Calculated properties

MnSnSe4 in P-1 / r2SCAN+rVV10 / bulk modulus B: 34 GPa
ordered Mg0.4Cd0.6S0.8Se0.2 in R3m / PET-OMat-S (machine-learned potential) / ΔEf: -0.93 eV per atom
CdS2Sn2Te in Cmcm / HSE06 / V/N: 26.8 Å3/atom
BaGaPd2 (11-20) surface in R-3m, 13.1 Å slab / HSE06 (remark: doubtful: it includes the strain energy of another functional's geometry) / surface formation energy: 0.79 J m-2
GaIn6N7 in Imm2, Ga_i[0], relative to the pure elements, supercell of 28 atoms / SCAN+rVV10 (remark: doubtful: it includes the strain energy of another functional's geometry) / formation energy: 4.28 eV
Ge3NiPt2Ti3 (11-20) surface in P3m1, 6.2 Å slab / r2SCAN / avg. NN distance rNN: 2.445 angstrom / slab thickness d between the centres of the outermost atoms: 4.486 angstrom / minimum distance between any two atoms: 2.347 angstrom
SrBi2Al2O7 in R32, Pb substituting for Bi, 1 in 8 / optB88-vdW (remark: doubtful: it includes the strain energy of another functional's geometry) / substitutional energy: 1.33 eV
Cu7GaSi2 (1 0 0) surface in I4/mmm, 7.9 Å slab / MACE-MPA-0 (machine-learned potential) (remark: doubtful: the cells may differ in a second way, such as a distortion that only some of them made, so their differences needn't come from the stated change) / surface formation energy: 0.98 J m-2
CoIrZnZr (1 1 0) surface in F-43m, 8.7 Å slab / HSE06 / density of electronic states g(E) within roughly 0.2 eV on either side of the Fermi level: 0.512 states/eV per atom
Fe6MnNi2Pt in P4mm, Co_Fe (next to 4 Fe and 8 Ni), dopant: Co, 16.7% / r2SCAN / lattice constant a: 2.608 angstrom / c: 18.13 angstrom / mean dopant–neighbour distance over the 12 closest atoms: 2.517 angstrom / relative variation of the volume per atom: -0.673 %
V5Mo4Rh in P4/mmm, (110) surface, 8.6 Å film / HSE12s / calculated band gap: 0.00 eV
Ag7Al in P-1, neutral Ag vacancy (site 4 of 4), 24-atom cell / r2SCAN / average outward breathing displacement of the defect's nearest neighbours: -0.037 angstrom / largest displacement of a host atom: 0.101 angstrom
MoTi4 (1 0 0) surface in I4/m, 10.7 Å slab / r2SCAN / workfunction: 3.75 eV
IrNb4Ru5 in P-1 / PET-OMAD-S (machine-learned potential) / V/N: 15.2 Å3/atom
Al2GaNi4Y (10-10) surface in R-3m, 3.5 Å slab / r2SCAN / density of electronic states g(E) within roughly 0.2 eV on either side of the Fermi level: 0.668 states/eV per atom
Ba2LaO6Ta in R-3, Mn_Ta, 1 out of 4 / PBEsol+SOC / net spin magnetisation per cell: 2.042 μB / maximum local spin moment: 2.089 μB / maximum absolute local orbital moment: 0.087 μB
Cr2CuTe4 in I4_1/amd, Ga_Cu, 1 out of 4 / r2SCAN / density of electronic states g(E) within roughly 0.4 eV on either side of the Fermi level: 0.234 states/eV per atom / DOS spin polarization near EF: 34.68 % / net spin magnetisation per cell: 23.04 μB / maximum local spin moment: 3.239 μB
AlNOZn in Pca2_1 / LDA+U / calculated min. direct gap: 2.364 eV
ScBiO3 in P21/c, (100) surface, 13.0 Å film / HSEsol+SOC / calculated min. direct gap: 3.892 eV
AlCo2Ge2 (0001) surface in P-3m1, 14.1 Å slab / LDA / workfunction: 4.96 eV
ordered In0.2Ga0.8As0.2Sb0.8 in R3m, Ga_i[0], 30-site supercell / rMS-RPBEl / density of electronic states g(E) within roughly 0.4 eV on either side of the Fermi level: 0.154 states/eV per atom
In2NbS6Ta2 in C2, Te_S, 1 out of 18 / PBEsol / lattice constant a: 9.997 angstrom / b-axis lattice constant: 5.768 angstrom / c: 8.737 angstrom / mean dopant–neighbour distance over the 3 closest atoms: 2.786 angstrom / relative variation of the volume per atom: 2.832 %
perovskite CoF3Na (0 0 1) surface, 10.7 Å slab / PBEsol (remark: not the ground state; doubtful: the gap is so narrow that the bands may be crossed or inverted) / calculated band gap: 0.06 eV
NbRu6Ta2Ti3 in P-3m1, Nb_Ru[0] (next to 1 Nb, 3 Ta and 4 Ti), relative to the pure elements, supercell of 36 atoms / PBEsol / formation energy: -0.09 eV
DyRu2Si2 in Fmmm / PBEsol / magnetic moment: 0.96 Bohr magnetons per atom
Mn2AuC in P63/mmc, neutral C vacancy, 32-atom cell, from the pure elements / r2SCAN+rVV10 (remark: doubtful: it includes the strain energy of another functional's geometry) / formation energy: 0.81 eV
As5In6P in R3, v_As[0] (site 3 of 3), relative to the pure elements, supercell of 48 atoms / r2SCAN (remark: doubtful) / formation energy: 3.02 eV
InScZr4 (0 1 0) surface in Cmmm, 7.1 Å slab / WC (remark: doubtful: it includes the strain energy of another functional's geometry) / surface formation energy: 2.00 J m-2
InSn2Te4 (1 1 0) surface in I-42d, 3.7 Å slab / MS-PBEl / calculated band gap: 0.00 eV
Zr2TiNbN4 in P4mm, O substituting for N (next to 4 Nb, 1 Ti and 1 Zr), 1 in 16 / MS-PBEl (remark: doubtful: it includes the strain energy of another functional's geometry) / substitutional energy: -1.09 eV
InMn2O6Sc in R3, Ga_In, 1 out of 4 / HISS (remark: doubtful) / calculated widest DOS gap near the Fermi level EF: 1.485 eV
CuSScSe in Cm / LDA (remark: doubtful: it includes the strain energy of another functional's geometry) / ΔEf: -1.25 eV per atom